DFT results

* Si(111), with one CH3 on each top Si atom, one impact of a neutral 50 eV Ar atom, incident along the normal, aimed at a point 0.1 Å from the highest Si atom, on a line that passes 0.96 Å from H 2.3 Å above the top and 0.99 Å from H 2.3 Å above the top, slab at 0 K, depths below the host's highest atom, negative above it: r2SCAN molecular dynamics (remark: one trajectory, not a mean) projectile depth position (t = 0.8 fs) -5.32 Å, projectile depth position (t = 5 fs) -4.67 Å, projectile depth position (t = 9.2 fs) -4.02 Å, projectile depth position (t = 13.7 fs) -3.38 Å, projectile depth position (t = 14.7 fs) -3.26 Å, projectile depth position (t = 19.7 fs) -2.71 Å